First-principles data

ZnAlCrS4 (Imma) / DFT-r2SCAN / Néel temperature: 51 K / mean-field transition temperature T_MF: 93 K / T_CW: 23 K / magnon energy bandwidth: 32 meV / largest spin-wave velocity: 4.6 km/s / spin-wave velocity along the slowest direction: 1.9 km/s
Bi2MgFeO6 (R3) / DFT-HSE06 / theoretical band gap: 1.05 eV